Calculated properties

## a-InGaZnO4 model prepared by cooling at 3 K/ps, O atom (bonded to 2 In and 1 Ga; 2.44 Å from the defect) at an O vacancy (charge +2; the missing O was bonded to 1 In, 1 Ga and 2 Zn; nearest metals Ga at 1.9 Å, In at 2.1 Å, Zn at 2.5 Å, Zn at 2.5 Å and In at 3.7 Å)
LAK on r2SCAN geometries results
remark: such values missed their lab check; a learned potential made the glass
¹⁷O quadrupole coupling constant (C_Q): 4.89 MHz